{"formula": "(101) surface of α-cristobalite SiO2 with a single-silanol density of 4.9 nm⁻²", "case": "etch step (*O)3SiH + HF(g) + H2O(g) → (*O)2SiHF + *OH + H2O(g) (HF breaking the Si-O back bond, with H2O as the proton's relay), 1.63 nm² slab model", "xc": "r²SCAN+rVV10", "Si-F distance at the transition state (a bond that the reaction forms) [Å]": 1.74, "O-H distance at the transition state (a bond that the reaction forms, shorter of two) [Å]": 0.98, "O-H distance at the transition state (a bond that the reaction forms, longer of two) [Å]": 1.25, "scissile F–H bond length in the transition structure [Å]": 1.79, "scissile O–H bond length in the transition structure [Å]": 1.18, "scissile Si–O bond length in the transition structure [Å]": 1.77}